Simulation summary

Task: estimate the HISS result for near-interface In_Hf in an a-HfO$_{2}$/a-InGa$_{3}$Zn$_{2}$O$_{8}$ stack (site in the amorphous HfO$_{2}$ film, 5.7 Å off interface 1, CN = 7 (O)) (remark: one site in one model; a metastable level in HSE06; involves a charge at which the stack's own anions bond to each other; the same calculation in HSE06 missed its lab check).
Answer: (+1/0) charge transition level above the a-InGa$_{3}$Zn$_{2}$O$_{8}$ VBM 2.77 eV

Task: estimate the DFT-HSE06 result for C on O's site with added H near the interface of amorphous Al2O3 on amorphous InGa3Zn2O8 (1.8 Å into the amorphous InGa3Zn2O8 from interface 1) (remark: one site in one model; a metastable level; the glass itself may hold the carrier; includes a wider rearrangement of the stack; this method missed its lab check).
Answer: (0/-1) charge transition level above the a-InGa$_{3}$Zn$_{2}$O$_{8}$ VBM 2.48 eV